Computed values

With transition-state theory on r²SCAN+rVV10, we obtain for the reaction O-H* + MgCp2 → O-Mg(C5H5)* + CpH (first ligand exchange) on hydroxylated MgO(111) with 13.1 bridging OH per nm² (0.91 nm² cell) (remark: this method missed its lab check on barriers; a higher saddle may lie on the way; crowded by its periodic images) a log10[k(100 °C)/s⁻¹], starting from the adsorbed state of 2.0, a log10[k(200 °C)/s⁻¹], starting from the adsorbed state of 4.3, a log10[k(300 °C)/s⁻¹], starting from the adsorbed state of 5.8 and a log10[k(400 °C)/s⁻¹], starting from the adsorbed state of 6.9.
Calculations on the reaction O-H* + MoO2Br2 → O-MoOBr2(OH)* on amorphous SiO2 with 4.1 OH/nm² (1.45 nm² cell) with rev-vdW-DF2//r²SCAN+rVV10 (remark: not checked against measurements; one patch of a glass that a learned potential made; the slab has a lower form) yield a reaction energy from the separated reactants to the adsorbed products of -0.25 eV.
Calculations on the ligand-elimination step Ir(CH2CHCH2)* + O* → Ir* + CH2CH(CH2)O* on Ir(111) with rev-vdW-DF2 (remark: the saddle is only one stage's, and another may be higher; DFT didn't follow the whole path) yield a d_TS(Ir-C), breaking bond of 2.05 Å, a length of the forming C-O bond in the transition state of 2.01 Å, a magnitude of the TS imaginary frequency with the slab atoms held fixed of 431 cm^-1, a net charge on the adsorbate at the saddle point (Bader partitioning) of -0.65 e and a zero-point vibrational energy correction to the forward reaction barrier of -0.06 eV.
With r²SCAN+rVV10, we obtain for SF6 on hydroxylated hexagonal La2O3(0001) at 10.0 OH nm⁻² (coverage 0.83 per nm², reacted: split into SF4 (unbound) and 2 × F (on La), 2 S-F bonds opened) (remark: not checked against measurements; one of several forms of this termination; the surface is metastable, as it has a lower form; other products may be lower) a reactive adsorption energy from the gas (negative if exothermic) of -1.89 eV.
With r²SCAN+rVV10, we obtain for acetic acid adsorbed on GaN(0001), with NH2 on three in four of the top Ga atoms and NH3 on the rest (coverage 0.95 per nm², intact) (remark: the slab has an unscreened polarization field; at best metastable, as a reacted form is lower in r2SCAN+rVV10) a length of the shortest O-H···N H-bond, measured from the adsorbate H atom to the acceptor of 1.68 Å, a largest adsorption-induced change in O-H bond length of 0.057 Å, a largest adsorption-induced change in C-O bond length of -0.030 Å and a largest change in C–C bond distance upon adsorption of 0.003 Å.
With r²SCAN on r²SCAN+rVV10 geometries, we obtain for a T-phase (P42/nmc) HfO2 (101) film with 6 layers of metal ions and vacuum on both sides (indexed on a 3.6 × 3.6 × 5.2 Å cell, bare, doped with 1 Al for Hf and 1 interstitial H per 45 Å² cell, dopants in the second cation layer) (remark: the same calculation in r2SCAN+rVV10 missed its lab check; the doped film is only metastable; the doped film is only metastable with the dopants in the middle) a segregation energy relative to the film center (negative = favorable) of -0.452 eV per Al.
Calculations on the etch step (*Ge)(*GeH)2GeH + HF(g) → (*Ge)(*GeH)2GeF + H2(g) (HF replacing H) on H-terminated Ge(110) (one H per surface Ge atom) (1.36 nm² cell) with RPBE//r²SCAN+rVV10 (remark: not checked against measurements) yield a reactant adsorption energy (negative if bound) of -0.01 eV, a ΔE (separated reactants → separated products) of -0.33 eV, an energy of the adsorbed products relative to the separated reactants of -0.32 eV and a desorption energy E_des of the volatile product of -0.01 eV.
Calculations on the initial uptake of bis(ethylcyclopentadienyl)ruthenium after the inhibitor trimethylamine (100 Pa; a full layer wherever it stays) on bare Ru(0001) against SiOCH (modelled by methylated amorphous SiO2 with 2.8 Si-CH3 and 1.4 OH per nm²) (precursor at 10 Pa) with transition-state theory on r²SCAN+rVV10 (no better than guessing on published processes) (remark: this method missed its lab check on sticking probabilities; first steps on ideal surfaces, not a film's selectivity; one patch of a glass that a learned potential made; the limits are for a further step that takes 1 s or no time; the slab may have a lower form; this approach missed its lab check on selectivity; uptake on Ru(0001) is rough; uptake on SiOCH may be too high) yield a lower limit of log10 r_uptake(Ru(0001)) − log10 r_uptake(SiOCH) at 150 °C of 11.0 and a maximum log10 ratio of uptake rates, Ru(0001) over SiOCH, at 150 °C (upper bound) of 14.9.